Simulation summary

| compound | symmetry | method | N(E) within ~0.4 eV of E<sub>F</sub> [states/eV per atom] |
|---|---|---|---|
| InGa<sub>2</sub>AsSb<sub>2</sub> | P3m1, trigonal | PBEsol | 0.095 |